crystal	symmetry	method	result
RhCs<sub>2</sub>Br<sub>2</sub>F<sub>4</sub>	I4/mmm	r2SCAN+rVV10 shifted to the HSE06 gap	n<sub>o</sub>(589 nm) 1.75; refractive index n in the crystallographic c direction at λ = 589 nm 2.37
CuSe<sub>6</sub>Cl<sub>2</sub>	P-1	r2SCAN+rVV10 shifted to the HSE06 gap	589 nm refractive index along an indicatrix axis inclined at 12° to a 2.23; 589 nm refractive index along an indicatrix axis inclined at 13° to b 2.74; principal refractive index at 589 nm (axis inclined 29° to c) 3.21
KScIn2Br6	R-3	r2SCAN+rVV10 shifted to the HSE06 gap	n<sub>o</sub>(589 nm) 2.09; refractive index n in the crystallographic c direction at λ = 589 nm 2.10
Li<sub>2</sub>Na<sub>3</sub>AtO<sub>6</sub>	C2/m	r2SCAN shifted to the HSE06 gap	589 nm index of refraction with vibration direction nearly normal to (001) 1.87; refractive index at 589 nm for light polarized along b 1.93; 589 nm refractive index along an indicatrix axis inclined at 8° to a 1.93
Zn<sub>2</sub>SrAs<sub>2</sub>	P-3m1	r2SCAN shifted to the HSE06 gap	n<sub>o</sub>(589 nm) 3.87; refractive index n in the crystallographic c direction at λ = 589 nm 3.68
K2CaZnAs2	Ibam	r2SCAN+rVV10 shifted to the HSE06 gap	a-axis refractive index at 589 nm 3.25; refractive index at 589 nm for light polarized along b 3.12; refractive index n in the crystallographic c direction at λ = 589 nm 3.30
zircon-type gadolinium vanadate	-	r2SCAN shifted to the HSE06 gap	n<sub>o</sub>(589 nm) 2.04; refractive index n in the crystallographic c direction at λ = 589 nm 2.22
GaSeF	Pnnm	r2SCAN+rVV10 shifted to the HSE06 gap	a-axis refractive index at 589 nm 2.23; refractive index at 589 nm for light polarized along b 2.14; refractive index n in the crystallographic c direction at λ = 589 nm 2.44